Computed values

Crystal  Space group  System  Theory  Remark  Binding energy (positive for attraction) [eV]
Cu  Fm-3m, No. 225  interstitial-substitutional B-P pair (P on the Cu site), separated by 3.40 Å, 3 host atoms adjacent to both, 6 Cu around B, 108-site supercell  PBEsol on rescaled r2SCAN geometries  not checked against measurements; the lone B has another site of nearly the same energy  -0.106